DFT results

When Zn<sub>2</sub>Ir<sub>2</sub>Co<sub>2</sub>TaZr [P-4m2, #115] is calculated with r2SCAN, the reflectance dip wavelength is 420 nm and the reflectivity at the dip is 44 %.

When Ag5Te6 [C2/m] is calculated with r2SCAN+rVV10, the reflectance dip wavelength is 400 nm and the reflectivity at the dip is 9 %.

When Au3SnBi2 [Cmcm] is calculated with r2SCAN+rVV10, the reflectance dip wavelength is 420 nm and the reflectivity at the dip is 60 %.

When Ti4Nb3In [P4/mmm] is calculated with r2SCAN, the reflectance dip wavelength is 460 nm and the reflectivity at the dip is 48 %.

We ran r2SCAN on RuCuZn6 [Cmmm] and found that its reflectance dip wavelength is 520 nm and its reflectivity at the dip is 47 %.

When Ag3Br4 [I41/amd] is calculated with r2SCAN+rVV10, the reflectance dip wavelength is 570 nm and the reflectivity at the dip is 7 %.

We ran r2SCAN on BaMg6Tl2 [P4/mmm] and found that its reflectance dip wavelength is 500 nm and its reflectivity at the dip is 66 %.

When Sr<sub>3</sub>Ir<sub>2</sub>In<sub>3</sub> intermetallic [Cmcm, #63] is calculated with r2SCAN, the reflectance dip wavelength is 650 nm and the reflectivity at the dip is 49 %.